Calculated properties

Crystal & Symmetry & Theory & Magnetic moment [μB/atom] \\
\hline
monoclinic NaBiO$_2$ & Pm, no. 6 & rev-vdW-DF2 & 0.0 \\